## wurtzite GaN alloyed with La at 4.17% of the cation sites, stress-free, one quasi-random Ga46La2N48 cell, single domain
PBEsol results
remark: the same calculation in r2SCAN+rVV10 missed its lab check
piezoelectric charge constant d33: 3.4 pm/V
piezoelectric charge constant d31: -1.8 pm/V
piezoelectric charge constant d15: -4.3 pm/V
thin-film piezoelectric coefficient d33,f along c, substrate-clamped: 2.39 pm/V

## polar orthorhombic ZrO$_2$ (space group Pca2_1) with 6.25% of the cations replaced by Y and 6.25% by Nb, stress-free, one quasi-random Zr28Y2Nb2O64 cell, single domain, axis 1 the long one and 3 along the polarization as counted from fluorite
r²SCAN results
remark: not checked against measurements
piezoelectric charge constant d33: -2.0 pm/V
piezoelectric charge constant d31: -4.9 pm/V
piezoelectric charge constant d32: -3.0 pm/V
piezoelectric charge constant d15: -4.1 pm/V
piezoelectric charge constant d24: 9.6 pm/V
thin-film piezoelectric coefficient d33,f along c, substrate-clamped: -4.32 pm/V